{"compound": "orthorhombic AgAl2Cu", "space_group": "No. 25", "method": "EAM (force field)", "remark": "doubtful: it relaxed to a cell whose proportions differ from the given one's by over 8%", "VRH shear modulus G [GPa]": 33.40, "E_Hill [GPa]": 91.14, "polycrystalline Poisson's ratio ν (Hill average)": 0.364, "polycrystalline P-wave velocity [km s⁻¹]": 5.132, "transverse acoustic velocity vT in polycrystalline form [km s⁻¹]": 2.371, "ΘD (elastic) [K]": 317.3}
{"compound": "rhombohedral AlLa5O9", "space_group": "No. 146", "method": "MACE-MPA-0 (machine-learned potential)", "VRH shear modulus G [GPa]": 17.72, "E_Hill [GPa]": 50.27, "elastic constant C11 [GPa]": 153.6, "elastic constant C12 [GPa]": 93.38, "elastic constant C13 [GPa]": 77.66, "elastic constant C33 [GPa]": 131.0}
{"compound": "monoclinic CrLiSSe", "space_group": "No. 8", "method": "PET-OMat-S (machine-learned potential)", "VRH shear modulus G [GPa]": 30.86, "E_Hill [GPa]": 77.56, "highest Γ-point phonon frequency of the simulation cell [cm^-1]": 332.1, "polycrystalline Poisson's ratio ν (Hill average)": 0.257, "polycrystalline P-wave velocity [km s⁻¹]": 4.792, "transverse acoustic velocity vT in polycrystalline form [km s⁻¹]": 2.741}
{"compound": "orthorhombic KLiO6Ta2", "space_group": "No. 25", "method": "MACE-MPA-0 (machine-learned potential)", "VRH shear modulus G [GPa]": 77.99, "E_Hill [GPa]": 197.1, "polycrystalline Poisson's ratio ν (Hill average)": 0.264, "polycrystalline P-wave velocity [km s⁻¹]": 6.145, "transverse acoustic velocity vT in polycrystalline form [km s⁻¹]": 3.481, "ΘD (elastic) [K]": 490.1}
{"compound": "HgBe3S3Se", "space_group": "P3m1", "method": "PET-OMat-S (machine-learned potential)", "VRH shear modulus G [GPa]": 37.35, "E_Hill [GPa]": 95.43, "elastic constant C11 [GPa]": 111.5, "elastic constant C12 [GPa]": 38.82, "elastic constant C13 [GPa]": 45.75, "elastic constant C33 [GPa]": 175.7}
{"compound": "trigonal Hg2SSe", "space_group": "No. 156", "method": "DFT (PBEsol)", "VRH shear modulus G [GPa]": 14.54, "E_Hill [GPa]": 40.06, "elastic constant C11 [GPa]": 75.16, "elastic constant C12 [GPa]": 47.72, "elastic constant C13 [GPa]": 39.64, "elastic constant C33 [GPa]": 87.92}
{"compound": "monoclinic AlGa5N6", "space_group": "No. 8", "method": "GFN1-xTB (tight binding)", "VRH shear modulus G [GPa]": 52.04, "E_Hill [GPa]": 132.6, "polycrystalline Poisson's ratio ν (Hill average)": 0.274, "theoretical Vickers hardness (Hv, empirical model) [GPa]": 7.858, "polycrystalline P-wave velocity [km s⁻¹]": 5.809, "transverse acoustic velocity vT in polycrystalline form [km s⁻¹]": 3.243}
{"compound": "rhombohedral C2HfN3Zr4", "space_group": "No. 166", "method": "PET-OMat-S (machine-learned potential)", "VRH shear modulus G [GPa]": 147.9, "E_Hill [GPa]": 365.4, "elastic constant C11 [GPa]": 427.6, "elastic constant C12 [GPa]": 130.5, "elastic constant C13 [GPa]": 139.7, "elastic constant C33 [GPa]": 398.5}
{"compound": "tetragonal AgO6ScV2", "space_group": "No. 123", "method": "PET-OMat-S (machine-learned potential)", "VRH shear modulus G [GPa]": 63.74, "E_Hill [GPa]": 171.1, "elastic constant C11 [GPa]": 261.6, "elastic constant C12 [GPa]": 121.5, "elastic constant C13 [GPa]": 125.0, "elastic constant C33 [GPa]": 379.0}
{"compound": "tetragonal ClHgI", "space_group": "No. 115", "method": "PBE+D3(BJ)", "VRH shear modulus G [GPa]": 2.52, "E_Hill [GPa]": 7.18, "elastic constant C11 [GPa]": 33.49, "elastic constant C12 [GPa]": 9.99, "elastic constant C13 [GPa]": 14.35}
{"compound": "tetragonal AgCuIn4", "space_group": "No. 97", "method": "PET-MAD-S 1.6 (machine-learned potential)", "VRH shear modulus G [GPa]": 14.06, "E_Hill [GPa]": 39.13, "elastic constant C11 [GPa]": 84.92, "elastic constant C12 [GPa]": 45.77, "elastic constant C13 [GPa]": 47.98, "elastic constant C33 [GPa]": 89.51}
{"compound": "cubic FeO6Ru2Sr", "space_group": "No. 225", "method": "PET-OMat-S (machine-learned potential)", "VRH shear modulus G [GPa]": 45.65, "E_Hill [GPa]": 125.2, "elastic constant C11 [GPa]": 234.0, "elastic constant C12 [GPa]": 127.3, "elastic constant C44 [GPa]": 41.13, "polycrystalline Poisson's ratio ν (Hill average)": 0.372}